Within r2SCAN+U, LiMn2P3O10 (space group P21/m) is found to have a ΔE_f of -2.5 eV/atom.